First-principles data

K2CuC2O6 in Fdd2 / HISS / highest spin magnetic moment among all atomic sites 0.783 μ_B
TaNi7 in C2/m / EAM (force field) / incompressibility 195 GPa
Mg$_{5}$VO$_{6}$ in C2/m / DFT-PBEsol / electron band mass 0.35 m_0
Nb$_{2}$Cu$_{3}$Al in P6$_{3}$/mmc / MACE-MPA-0 (machine-learned potential) / arithmetic mean of the Voigt and Reuss shear moduli 63.15 GPa / E$_{VRH}$ 166.5 GPa / single-crystal elastic constant C11 235.3 GPa / single-crystal elastic constant C12 99.89 GPa / single-crystal elastic constant C13 116.8 GPa / single-crystal elastic constant C33 240.0 GPa